Relaxed structures from a DFT study of these cases:
- P on Si's site with added H near the interface of SiO2 on the polar faces of 4H-SiC
- P on Si's site near the interface of SiO2 on the polar faces of 4H-SiC

They can include metastable forms and reference structures, such as a clean host or a free molecule. Learned potentials proposed many of the starting structures, and made any amorphous part.

A periodic cell (C91H9O63PSi119, charge -2), relaxed in r2SCAN:
283
Lattice="11.0972 0 0 -0.4268 11.089 0 -0.8096 0.6209 25.9901" pbc="T T T"
C 4.06 4.623 0.49
C 4.928 1.623 0.632
C 3.171 7.612 0.616
C 10.849 0.096 0.745
C 7.96 1.026 0.718
C 1.884 2.368 0.74
C 0.971 5.286 0.713
C 6.158 6.848 0.683
C 8.274 9.012 0.685
C 2.316 10.545 0.741
C 10.014 3.037 0.766
C 7.032 3.874 0.759
C 9.181 6.05 0.8
C 0.181 8.272 0.784
C 5.304 9.802 0.761
Si 3.623 2.885 1.225
Si 2.752 5.839 1.163
Si 6.596 2.159 1.337
Si 5.739 5.113 1.284
Si 7.853 7.305 1.343
Si 4.879 8.072 1.322
Si 1.893 8.803 1.334
Si 7.032 10.306 1.262
Si 4.034 11.028 1.349
Si 1.457 0.647 1.367
Si 0.604 3.563 1.373
Si 8.736 4.3 1.381
Si -0.227 6.569 1.423
Si 9.982 9.483 1.365
Si 9.632 1.35 1.482
C 3.618 2.88 3.141
C 2.748 5.825 3.106
C 1.465 0.651 3.239
C 6.595 2.131 3.216
C 0.616 3.591 3.244
C 8.735 4.336 3.247
C 5.728 5.092 3.175
C 7.876 7.3 3.216
C 4.879 8.054 3.195
C 1.903 8.788 3.214
C 9.998 9.504 3.239
C 7.034 10.294 3.173
C 4.034 11.018 3.22
C 9.601 1.371 3.312
C -0.224 6.553 3.27
Si 3.182 1.159 3.845
Si 5.308 3.364 3.832
Si 2.339 4.104 3.811
Si 7.438 5.574 3.846
Si 4.448 6.322 3.812
Si 1.495 7.053 3.842
Si 6.591 8.552 3.828
Si 6.17 0.409 3.855
Si 0.208 1.877 3.913
Si 8.296 2.613 3.886
Si 10.444 4.826 3.885
Si 9.582 7.788 3.879
Si 3.606 9.287 3.855
Si 0.616 10.01 3.871
Si 8.727 10.734 3.89
C 6.169 0.391 5.738
C 3.18 1.15 5.734
C 5.311 3.349 5.721
C 2.34 4.097 5.709
C 7.441 5.573 5.727
C 4.453 6.319 5.701
C 1.491 7.05 5.729
C 6.591 8.543 5.713
C 3.607 9.279 5.735
C 0.197 1.876 5.781
C 8.294 2.61 5.761
C 10.441 4.83 5.758
C 9.588 7.789 5.752
C 0.617 10.011 5.755
C 8.727 10.736 5.761
Si 5.723 5.081 6.346
Si 1.482 0.648 6.402
Si 9.576 1.374 6.392
Si 6.582 2.109 6.383
Si 3.611 2.865 6.381
Si 0.639 3.607 6.378
Si 8.724 4.342 6.375
Si 2.764 5.814 6.366
Si -0.217 6.56 6.373
Si 7.867 7.309 6.352
Si 4.886 8.045 6.366
Si 1.905 8.782 6.377
Si 10.009 9.513 6.402
Si 7.021 10.252 6.394
Si 4.029 11.002 6.385
C 0.643 3.611 8.247
C 8.729 4.343 8.245
C 5.724 5.08 8.21
C 2.758 5.814 8.243
C -0.214 6.568 8.245
C 7.871 7.316 8.212
C 4.892 8.053 8.243
C 1.902 8.785 8.25
C 1.478 0.654 8.284
C 9.573 1.376 8.258
C 6.58 2.099 8.259
C 3.614 2.86 8.27
C 10.014 9.518 8.283
C 7.029 10.256 8.26
C 4.022 11.004 8.256
Si 6.988 3.834 8.843
Si 9.155 6.106 8.837
Si 6.17 6.806 8.839
Si 7.865 0.882 8.94
Si 1.913 2.385 8.922
Si 10.038 3.093 8.855
Si 4.033 4.585 8.901
Si 1.056 5.331 8.911
Si 3.185 7.549 8.864
Si 0.21 8.288 8.908
Si 8.287 9.029 8.907
Si 2.342 10.504 8.912
Si -0.663 11.254 8.911
Si 4.883 1.616 8.957
Si 5.319 9.806 8.957
C 10.054 3.099 10.712
C 6.991 3.818 10.689
C 9.146 6.131 10.69
C 6.199 6.737 10.688
C 3.138 7.51 10.716
C 5.366 9.994 10.734
C 1.905 2.404 10.826
C 4.031 4.588 10.797
C 1.041 5.324 10.811
C 0.222 8.294 10.803
C 8.296 9.041 10.806
C 2.341 10.524 10.803
C -0.658 11.272 10.799
C 7.916 0.92 10.853
C 4.865 1.671 10.886
Si 8.724 4.353 11.109
Si 1.485 0.67 11.411
Si 6.612 2.143 11.45
Si 5.76 5.068 11.396
Si -0.252 6.556 11.399
Si 7.844 7.318 11.417
Si 1.953 8.8 11.432
Si 10.02 9.538 11.396
Si 9.601 1.433 11.456
Si 3.599 2.909 11.497
Si 0.605 3.62 11.454
Si 2.777 5.829 11.451
P 4.782 7.524 11.535
Si 6.997 10.27 11.458
Si 4.056 10.987 11.476
C 8.749 4.353 12.835
H 5.034 8.588 13.069
C 1.485 0.691 13.273
C 5.848 5.08 13.287
C 2.754 5.875 13.347
C -0.284 6.546 13.302
C 1.929 8.809 13.339
C 10.027 9.568 13.262
C 9.604 1.47 13.434
C 6.629 2.18 13.384
C 0.575 3.636 13.415
C 7.872 7.303 13.364
C 7.04 10.283 13.402
C 4.019 11.008 13.442
C 3.584 2.951 13.466
Si 7.638 5.441 13.819
Si 4.563 6.386 13.815
Si 8.362 2.887 13.881
Si 10.206 4.802 13.855
Si 1.432 7.076 13.902
Si 9.611 7.83 13.861
Si 0.627 10.055 13.882
Si 8.756 10.803 13.941
Si 6.175 0.443 13.98
Si 3.173 1.181 13.963
Si 0.238 1.892 14
Si 5.361 3.423 13.964
Si 2.254 4.229 14.043
C 4.955 8.229 14.127
Si 6.72 8.588 14.234
Si 3.518 9.32 14.29
C 8.738 4.404 15.158
H 1.283 7.126 15.354
O 4.678 6.027 15.511
O 9.7 7.997 15.502
O 0.619 10.247 15.533
O 6.066 0.484 15.608
O 2.953 1.054 15.604
O 5.518 3.547 15.614
O 8.873 10.591 15.59
O 0.439 1.69 15.677
O 1.992 4.493 15.675
O 7.214 8.621 15.818
O 3.036 9.172 15.88
Si 1.534 0.555 16.223
H 8.724 4.439 16.245
Si 8.723 9.09 16.207
Si 5.15 4.858 16.49
H 10.393 1.767 17.058
Si 2.416 5.134 17.102
Si 6.214 0.831 17.151
O 2.458 6.752 17.166
Si 3.004 8.281 17.23
O 7.443 1.863 17.343
O 3.873 4.518 17.448
O 6.256 5.25 17.622
O 4.878 1.538 17.761
O 4.528 8.256 17.784
O 9.004 9.045 17.782
O 1.253 11.46 17.829
O 10.026 1.587 17.938
O 6.077 10.505 17.901
O 1.495 4.587 18.331
O 2.017 9.007 18.301
Si 8.622 2.206 18.386
O 8.747 3.825 18.549
Si 5.596 9.132 18.605
O 8.986 6.546 18.722
Si 8.458 8.068 18.945
O 6.844 8.165 18.954
Si 1.463 10.346 19.009
Si 4.547 2.262 19.172
Si 5.863 5.08 19.214
O 2.973 2.603 19.338
O 5.456 3.54 19.49
Si 8.696 5.142 19.49
Si 1.868 3.728 19.658
H 4.831 6.01 19.666
O 0.043 10.138 19.746
O 8.193 1.489 19.781
O 4.88 9.576 19.983
O 7.208 5.305 20.102
O 0.499 3.046 20.209
O 2.517 10.719 20.21
O 4.994 1.188 20.292
O 9.035 8.637 20.338
O 9.773 4.932 20.677
Si 4.081 10.79 20.668
O 2.421 4.686 20.88
Si 10.071 9.749 20.883
Si 8.66 1.222 21.296
Si -0.538 3.661 21.304
O 9.228 11.034 21.39
O 9.502 2.537 21.746
O 1.044 6.738 21.755
O -0.247 9.061 22.128
O 7.334 0.996 22.216
Si 1.646 5.286 22.174
O 4.534 10.685 22.223
O 0.4 4.265 22.505
Si 0.18 7.656 22.773
Si 5.626 11.544 23.071
O 9.955 6.801 23.2
O 2.533 5.543 23.503
O 5.218 1.578 23.844
O 8.838 4.446 24.081
O 1.131 7.912 24.063
O 4.068 3.694 24.199
O 9.77 2.018 24.304
O 5.082 5.976 24.297
O 3.932 8.164 24.256
O 6.668 8.243 24.26
O 2.388 10.102 24.319
O 8.711 10.359 24.321
O 6.174 10.656 24.29
O 0 11.222 24.318
O 2.616 1.567 24.351
Si 9.586 5.866 24.462
Si 3.672 5.176 24.602
Si 4.059 2.204 24.749
Si 5.32 7.5 24.812
Si 2.442 8.549 24.767
Si 7.315 9.662 24.827
Si 1.498 11.302 24.895
Si 9.634 11.611 24.878
Si 8.803 3.109 25.034
O 7.45 2.128 25.306
O -0.096 5.655 25.269
O 8.534 6.743 25.338
H 0.991 3.001 25.636
H 6.258 4.481 25.655
H -0.648 8.847 25.68
H 4.464 10.435 25.659

A periodic cell (C91H9O63PSi119), relaxed in r2SCAN:
283
Lattice="11.0972 0 0 -0.4268 11.089 0 -0.8096 0.6209 25.9901" pbc="T T T"
C 4.061 4.632 0.499
C 4.932 1.632 0.641
C 3.171 7.622 0.621
C 7.961 1.038 0.729
C 0.972 5.298 0.721
C 6.158 6.86 0.693
C 8.277 9.024 0.695
C 10.851 0.108 0.756
C 1.886 2.379 0.752
C 10.014 3.048 0.778
C 7.034 3.886 0.77
C 9.184 6.063 0.808
C 0.183 8.286 0.796
C 5.304 9.813 0.776
C 2.318 10.557 0.751
Si 3.626 2.896 1.227
Si 2.754 5.85 1.164
Si 6.597 2.172 1.34
Si 5.739 5.127 1.287
Si 7.854 7.318 1.345
Si 4.878 8.082 1.325
Si 1.896 8.815 1.335
Si 7.034 10.318 1.263
Si 1.459 0.658 1.372
Si 0.606 3.576 1.377
Si 8.738 4.314 1.383
Si -0.225 6.582 1.429
Si 9.983 9.496 1.37
Si 4.034 11.04 1.354
Si 9.634 1.361 1.488
C 2.751 5.84 3.12
C 6.596 2.148 3.228
C 3.62 2.896 3.156
C 5.729 5.108 3.188
C 7.877 7.316 3.227
C 4.879 8.069 3.21
C 1.906 8.802 3.225
C 7.035 10.309 3.184
C 4.035 11.033 3.234
C 1.469 0.665 3.253
C 9.603 1.385 3.324
C 0.62 3.606 3.257
C 8.737 4.353 3.256
C -0.22 6.569 3.283
C 10.001 9.518 3.253
Si 3.185 1.176 3.849
Si 5.311 3.383 3.835
Si 2.342 4.123 3.817
Si 7.439 5.591 3.848
Si 4.449 6.337 3.817
Si 1.498 7.069 3.847
Si 6.593 8.568 3.829
Si 6.172 0.426 3.854
Si 0.211 1.892 3.915
Si 8.3 2.629 3.884
Si 10.446 4.841 3.887
Si 9.583 7.801 3.883
Si 3.607 9.304 3.857
Si 0.621 10.023 3.874
Si 8.727 10.748 3.893
C 6.172 0.414 5.748
C 5.314 3.376 5.737
C 2.345 4.125 5.732
C 7.443 5.592 5.74
C 4.455 6.34 5.722
C 1.495 7.071 5.745
C 6.593 8.563 5.73
C 3.184 1.171 5.753
C 0.202 1.895 5.791
C 8.298 2.629 5.766
C 10.444 4.847 5.766
C 9.586 7.804 5.767
C 3.609 9.301 5.753
C 0.626 10.026 5.77
C 8.726 10.752 5.775
Si 1.483 0.666 6.4
Si 9.58 1.393 6.386
Si 6.588 2.135 6.375
Si 3.614 2.89 6.382
Si 0.641 3.627 6.381
Si 8.729 4.358 6.371
Si 5.731 5.105 6.353
Si 2.765 5.844 6.383
Si -0.215 6.576 6.372
Si 7.866 7.324 6.361
Si 4.887 8.064 6.36
Si 1.912 8.794 6.39
Si 10.015 9.529 6.395
Si 7.017 10.275 6.393
Si 4.037 11.025 6.382
C 8.732 4.357 8.249
C 5.727 5.106 8.237
C -0.211 6.582 8.248
C 7.862 7.33 8.24
C 1.48 0.67 8.29
C 9.578 1.391 8.259
C 6.583 2.126 8.259
C 3.614 2.884 8.284
C 0.646 3.63 8.26
C 2.765 5.847 8.288
C 4.891 8.063 8.256
C 1.916 8.794 8.286
C 10.019 9.534 8.276
C 7.014 10.278 8.288
C 4.033 11.022 8.279
Si 6.995 3.857 8.839
Si 9.163 6.114 8.837
Si 7.874 0.916 8.924
Si 4.885 1.651 8.937
Si 1.91 2.401 8.926
Si 10.04 3.107 8.855
Si 4.035 4.605 8.919
Si 1.056 5.35 8.915
Si 6.158 6.825 8.871
Si 3.208 7.571 8.931
Si 0.205 8.299 8.905
Si 8.306 9.046 8.902
Si 5.302 9.782 8.903
Si 2.331 10.524 8.917
Si -0.663 11.265 8.91
C 10.052 3.098 10.717
C 6.984 3.851 10.692
C 9.154 6.126 10.684
C 7.871 0.912 10.83
C 1.906 2.409 10.833
C 4.035 4.6 10.828
C 1.063 5.356 10.826
C 6.136 6.815 10.774
C 0.216 8.291 10.797
C 8.325 9.05 10.783
C 5.276 9.776 10.814
C 2.32 10.528 10.807
C -0.668 11.275 10.803
C 4.882 1.644 10.869
C 3.282 7.593 10.857
Si 8.733 4.361 11.114
Si 1.465 0.677 11.418
Si 5.759 5.075 11.4
Si -0.261 6.563 11.408
Si 7.865 7.326 11.421
Si 1.921 8.8 11.432
Si 10.026 9.542 11.404
Si 9.581 1.422 11.459
Si 6.609 2.158 11.459
Si 3.597 2.894 11.507
Si 0.607 3.627 11.463
Si 2.785 5.853 11.466
P 5.046 8.1 11.529
Si 7.022 10.244 11.47
Si 4.001 11.003 11.488
H 6.523 8.513 12.085
C 8.738 4.331 12.839
C 1.472 0.676 13.275
C 5.811 5.08 13.279
C -0.281 6.529 13.312
C 7.922 7.236 13.317
C 1.866 8.797 13.305
C 10.009 9.555 13.277
C 9.586 1.452 13.438
C 6.614 2.182 13.393
C 0.564 3.624 13.417
C 2.777 5.849 13.369
C 4.868 8.042 13.404
C 7.022 10.319 13.357
C 4.014 10.978 13.407
C 3.58 2.917 13.471
Si 7.642 5.428 13.821
Si 8.356 2.873 13.895
Si 10.194 4.788 13.865
Si 4.535 6.282 13.933
Si 1.418 7.069 13.907
Si 9.6 7.806 13.873
Si 6.672 8.531 13.909
Si 0.606 10.045 13.898
Si 8.727 10.786 13.949
Si 6.166 0.437 13.982
Si 3.158 1.146 13.973
Si 0.222 1.874 14.001
Si 5.344 3.413 13.974
Si 3.529 9.222 14.044
Si 2.241 4.189 14.053
C 8.72 4.39 15.165
H 1.265 7.147 15.354
O 9.539 7.954 15.502
O 0.671 10.214 15.545
O 6.026 0.448 15.596
O 2.954 1.029 15.605
O 5.502 3.633 15.607
O 4.786 6.175 15.561
O 6.978 8.57 15.57
O 8.736 10.524 15.581
O 0.426 1.663 15.664
O 1.989 4.48 15.67
O 3.335 8.943 15.662
Si 8.463 9.008 16.132
Si 1.527 0.549 16.233
H 8.702 4.428 16.251
Si 5.18 4.923 16.532
H 10.385 1.75 17.096
Si 2.39 5.135 17.108
O 2.432 6.752 17.105
Si 3.076 8.246 17.123
Si 6.206 0.749 17.157
O 7.432 1.788 17.322
O 3.873 4.578 17.42
O 6.268 5.291 17.664
O 8.722 8.962 17.704
O 4.87 1.452 17.765
O 4.536 8.172 17.797
O 1.219 11.512 17.835
O 6.07 10.404 17.871
O 10.002 1.532 17.957
O 2.09 9.113 18.071
O 1.49 4.583 18.334
Si 8.592 2.156 18.387
O 8.711 3.778 18.523
Si 5.569 9.067 18.645
O 8.939 6.486 18.702
Si 8.377 7.991 18.943
Si 1.473 10.332 18.946
O 6.765 8.065 19.066
Si 4.547 2.219 19.16
O 2.983 2.604 19.288
Si 5.875 5.045 19.26
O 5.481 3.489 19.418
Si 8.693 5.082 19.487
O 0.056 10.019 19.646
Si 1.872 3.705 19.659
H 4.823 5.939 19.734
O 8.145 1.455 19.779
O 4.837 9.561 19.984
O 7.22 5.236 20.143
O 0.517 3 20.201
O 2.494 10.676 20.178
O 4.957 1.172 20.313
O 9.04 8.594 20.275
O 9.794 4.876 20.646
Si 4.047 10.77 20.681
Si 10.084 9.698 20.815
O 2.426 4.655 20.882
Si 8.66 1.17 21.278
Si -0.526 3.609 21.297
O 9.249 10.994 21.309
O 9.51 2.482 21.729
O 1.049 6.706 21.751
O -0.235 9.034 22.073
O 7.345 0.93 22.213
Si 1.645 5.255 22.177
O 4.513 10.664 22.231
O 0.401 4.227 22.499
Si 0.191 7.645 22.754
Si 5.618 11.521 23.07
O 9.963 6.801 23.2
O 2.527 5.518 23.509
O 5.22 1.571 23.834
O 1.139 7.922 24.045
O 8.834 4.461 24.095
O 4.101 3.7 24.217
O 9.77 2.033 24.314
O 5.081 5.987 24.307
O 3.936 8.179 24.264
O 6.678 8.244 24.273
O 2.391 10.116 24.33
O 8.708 10.376 24.327
O 6.159 10.651 24.307
O 0 11.233 24.328
O 2.619 1.583 24.362
Si 9.591 5.878 24.467
Si 3.677 5.177 24.603
Si 4.072 2.205 24.747
Si 5.322 7.511 24.815
Si 2.442 8.56 24.761
Si 7.316 9.669 24.831
Si 1.499 11.317 24.899
Si 9.633 11.624 24.881
Si 8.801 3.122 25.04
O 7.449 2.138 25.32
O -0.092 5.664 25.281
O 8.55 6.764 25.35
H 0.994 3.011 25.647
H 6.256 4.495 25.665
H -0.646 8.859 25.691
H 4.462 10.445 25.674

A periodic cell (C91H9O63PSi119, charge +2), relaxed in r2SCAN:
283
Lattice="11.0972 0 0 -0.4268 11.089 0 -0.8096 0.6209 25.9901" pbc="T T T"
C 4.064 4.636 0.491
C 4.93 1.637 0.636
C 3.175 7.626 0.615
C 10.853 0.111 0.75
C 7.963 1.041 0.72
C 1.887 2.383 0.746
C 0.973 5.301 0.711
C 6.162 6.863 0.686
C 8.28 9.025 0.69
C 2.319 10.56 0.743
C 10.015 3.05 0.772
C 7.035 3.889 0.763
C 9.186 6.065 0.801
C 0.185 8.288 0.789
C 5.305 9.817 0.769
Si 2.756 5.853 1.144
Si 3.627 2.901 1.212
Si 7.037 10.322 1.243
Si 6.596 2.175 1.325
Si 5.741 5.13 1.269
Si 7.857 7.32 1.33
Si 4.88 8.085 1.308
Si 1.898 8.818 1.318
Si 4.034 11.044 1.338
Si 1.46 0.661 1.356
Si 0.606 3.579 1.362
Si 8.741 4.316 1.369
Si -0.223 6.585 1.414
Si 9.985 9.499 1.355
Si 9.636 1.364 1.475
C 2.751 5.842 3.112
C 1.47 0.669 3.247
C 6.597 2.151 3.222
C 3.621 2.899 3.151
C 5.732 5.11 3.18
C 7.88 7.318 3.221
C 4.882 8.072 3.203
C 1.906 8.805 3.217
C 10.003 9.521 3.246
C 7.038 10.313 3.176
C 4.037 11.038 3.227
C 9.604 1.388 3.318
C 0.62 3.609 3.251
C 8.738 4.356 3.251
C -0.219 6.571 3.276
Si 6.174 0.43 3.834
Si 3.186 1.18 3.831
Si 5.312 3.385 3.817
Si 2.341 4.125 3.797
Si 7.442 5.593 3.829
Si 4.45 6.338 3.79
Si 1.499 7.071 3.825
Si 6.598 8.572 3.804
Si 3.607 9.309 3.831
Si 0.212 1.896 3.9
Si 8.301 2.632 3.87
Si 10.447 4.843 3.872
Si 9.586 7.804 3.865
Si 0.621 10.028 3.855
Si 8.73 10.752 3.874
C 6.174 0.419 5.742
C 3.185 1.175 5.748
C 5.315 3.378 5.733
C 2.344 4.122 5.724
C 7.446 5.596 5.735
C 4.456 6.339 5.709
C 1.495 7.073 5.736
C 6.598 8.567 5.718
C 3.608 9.307 5.74
C 0.203 1.898 5.787
C 8.3 2.633 5.763
C 10.445 4.85 5.763
C 9.591 7.809 5.761
C 0.623 10.033 5.763
C 8.731 10.757 5.769
Si 5.734 5.106 6.326
Si 2.762 5.839 6.346
Si 7.874 7.328 6.329
Si 4.888 8.067 6.305
Si 1.483 0.671 6.385
Si 9.582 1.399 6.372
Si 6.591 2.139 6.361
Si 3.615 2.892 6.367
Si 0.64 3.629 6.366
Si 8.732 4.361 6.358
Si -0.215 6.577 6.356
Si 1.906 8.801 6.352
Si 10.015 9.533 6.381
Si 7.024 10.282 6.36
Si 4.037 11.032 6.353
C 5.728 5.106 8.233
C -0.211 6.585 8.248
C 7.874 7.338 8.228
C 4.891 8.066 8.229
C 1.483 0.673 8.288
C 9.58 1.395 8.258
C 6.585 2.13 8.261
C 3.617 2.885 8.282
C 0.646 3.631 8.258
C 8.733 4.362 8.251
C 2.76 5.835 8.268
C 1.905 8.805 8.267
C 10.017 9.538 8.281
C 7.028 10.285 8.275
C 4.033 11.028 8.274
Si 7.001 3.858 8.835
Si 9.168 6.114 8.828
Si 6.183 6.819 8.785
Si 3.171 7.562 8.808
Si 5.32 9.807 8.815
Si 7.881 0.926 8.912
Si 4.889 1.657 8.933
Si 1.911 2.405 8.919
Si 10.041 3.111 8.85
Si 4.035 4.602 8.904
Si 1.049 5.346 8.904
Si 0.199 8.302 8.897
Si 8.309 9.051 8.893
Si 2.33 10.532 8.903
Si -0.661 11.273 8.904
C 10.048 3.105 10.719
C 6.979 3.866 10.697
C 9.147 6.136 10.689
C 7.868 0.914 10.836
C 1.909 2.415 10.833
C 4.04 4.601 10.824
C 1.062 5.36 10.825
C 6.14 6.862 10.766
C 3.239 7.579 10.798
C 0.221 8.298 10.8
C 8.309 9.051 10.802
C 5.305 9.739 10.801
C 2.329 10.53 10.804
C -0.666 11.282 10.802
C 4.888 1.631 10.875
P 4.898 8.054 10.994
Si 8.731 4.363 11.123
Si 1.466 0.689 11.42
Si 5.748 5.072 11.419
Si -0.254 6.57 11.417
Si 7.904 7.334 11.428
Si 1.901 8.835 11.45
Si 10.034 9.555 11.409
Si 9.59 1.431 11.469
Si 6.606 2.165 11.47
Si 3.598 2.887 11.514
Si 0.605 3.627 11.47
Si 2.776 5.812 11.478
Si 7.058 10.272 11.476
Si 3.993 11 11.51
H 4.964 8.305 12.706
C 8.737 4.35 12.847
C 1.48 0.685 13.274
C 5.813 5.103 13.293
C -0.281 6.541 13.315
C 7.891 7.287 13.328
C 1.9 8.8 13.323
C 10.022 9.565 13.273
C 9.589 1.461 13.446
C 6.623 2.182 13.396
C 0.567 3.634 13.421
C 2.795 5.872 13.37
C 7.019 10.272 13.365
C 4.022 10.975 13.426
C 3.586 2.926 13.474
Si 7.643 5.441 13.838
C 4.926 8.083 13.811
Si 8.36 2.886 13.909
Si 10.197 4.798 13.877
Si 1.424 7.075 13.926
Si 9.614 7.828 13.881
Si 0.615 10.06 13.907
Si 6.171 0.44 14.003
Si 3.159 1.158 13.985
Si 0.233 1.882 14.02
Si 5.35 3.41 13.99
Si 4.543 6.266 14.025
Si 8.748 10.79 13.961
Si 2.245 4.197 14.068
Si 6.721 8.55 14.12
Si 3.507 9.269 14.196
C 8.723 4.412 15.177
H 1.284 7.138 15.374
O 9.602 7.971 15.508
O 0.654 10.226 15.545
O 6.052 0.438 15.609
O 2.963 1.016 15.608
O 5.523 3.596 15.614
O 4.767 6.094 15.631
O 8.786 10.542 15.588
O 0.454 1.675 15.672
O 1.995 4.494 15.671
O 7.085 8.585 15.718
O 3.204 9.015 15.78
Si 8.592 9.044 16.215
Si 1.537 0.545 16.261
H 8.703 4.45 16.263
Si 5.178 4.843 16.596
H 10.422 1.815 17.134
Si 2.388 5.103 17.143
O 2.445 6.721 17.137
Si 6.223 0.769 17.182
Si 3.036 8.234 17.224
O 7.466 1.789 17.315
O 3.855 4.496 17.446
O 6.268 5.23 17.705
O 4.895 1.5 17.763
O 4.534 8.186 17.806
O 8.864 8.992 17.772
O 1.248 11.475 17.848
O 6.066 10.42 17.887
O 10.024 1.539 17.97
O 2.032 9.047 18.184
O 1.473 4.536 18.341
Si 8.613 2.166 18.403
O 8.728 3.789 18.519
O 8.962 6.497 18.715
Si 5.581 9.073 18.657
Si 8.42 8.004 18.982
O 6.805 8.085 19.014
Si 1.456 10.322 19.01
Si 4.551 2.213 19.19
O 2.983 2.577 19.316
Si 5.893 5.03 19.319
O 5.471 3.485 19.495
Si 8.721 5.088 19.498
Si 1.868 3.677 19.684
O 0.025 10.067 19.69
O 8.154 1.459 19.783
H 4.852 5.952 19.762
O 4.848 9.532 20.004
O 0.52 2.969 20.232
O 7.252 5.234 20.167
O 2.497 10.662 20.217
O 4.979 1.131 20.297
O 9.034 8.597 20.336
O 9.832 4.881 20.642
Si 4.057 10.745 20.702
O 2.421 4.657 20.879
Si 10.071 9.718 20.868
Si 8.649 1.189 21.296
Si -0.52 3.608 21.317
O 9.23 11.008 21.355
O 9.489 2.507 21.742
O 1.05 6.716 21.75
O -0.225 9.053 22.107
O 7.329 0.951 22.219
Si 1.645 5.265 22.175
O 4.519 10.653 22.249
O 0.408 4.233 22.513
Si 0.194 7.649 22.76
Si 5.618 11.523 23.08
O 9.963 6.806 23.196
O 2.535 5.533 23.502
O 5.217 1.569 23.843
O 8.829 4.465 24.09
O 1.141 7.914 24.056
O 4.101 3.704 24.21
O 9.771 2.035 24.308
O 5.09 5.988 24.305
O 3.942 8.182 24.259
O 6.686 8.245 24.265
O 2.395 10.118 24.323
O 8.714 10.373 24.324
O 6.166 10.657 24.318
O 0.001 11.233 24.321
O 2.612 1.591 24.358
Si 9.591 5.881 24.457
Si 3.682 5.183 24.589
Si 4.066 2.211 24.738
Si 5.328 7.514 24.801
Si 2.447 8.562 24.75
Si 7.323 9.668 24.822
Si 1.5 11.319 24.884
Si 9.635 11.626 24.869
Si 8.8 3.125 25.028
O 7.449 2.141 25.316
O -0.094 5.657 25.276
O 8.555 6.77 25.347
H 0.996 3.016 25.64
H 6.259 4.498 25.657
H -0.645 8.861 25.683
H 4.462 10.448 25.666
